CsCaHClF [Pmmm] by vdW-DF-cx -> volume 23.6 Å³ per atom
Ta7Ge [Fmmm, orthorhombic] by PET-OMat-S (machine-learned potential) -> volume 18.0 Å³ per atom
Mg4YCu2 [R-3m, rhombohedral] by DFT-r2SCAN -> volume 19.7 Å³ per atom
ordered Fe3Si0.75Ge0.25 [Pm-3m, cubic] by SevenNet-0 (machine-learned potential) -> volume 11.2 Å³ per atom
CoPt2 [P-62m, hexagonal] by DFT-r2SCAN -> volume 14.1 Å³ per atom
CsNaLi4Bi2 [P3m1, trigonal] by DFT-HSE06 -> volume 31.2 Å³ per atom
MgZnAg4Si2S8 [Amm2, orthorhombic] by DFT-PBEsol -> volume 20.6 Å³ per atom
wurtzstannite CZGeS by DFT-HSE06 -> volume 18.9 Å³ per atom
Fe2PdNi5 [Pbam, orthorhombic] by DFT-r2SCAN -> volume 11.5 Å³ per atom
HfZrAg [P4/nmm, tetragonal] by DFT-r2SCAN -> volume 20.9 Å³ per atom
Sr2ZnHgO4 [P2/m, monoclinic] by SG4 -> volume 19.5 Å³ per atom
Sc4TaN5 [Immm, orthorhombic] by DFT-PBEsol -> volume 10.9 Å³ per atom